DFT results

With GGA-PBE, we obtain for the (100) surface plane of VO₂(R) (slab thickness = 9.2 Å) a work function of 5.76 eV. Experiment gives VO2 (P21/c) a work function of 4.81 eV.

With r²SCAN, we obtain for Al₃Ga₂(010) (C2/m) (slab thickness = 8.8 Å) a work function of 4.01 eV.

Calculations on NbTiN₂(001) (I4₁/amd) (slab thickness = 4.3 Å) with GGA-PBE yield a work function of 2.52 eV.

With GGA-PBE, we obtain for the (100) surface of CoPtGeSi (Pmn21) (7.0 Å film) a work function of 4.71 eV.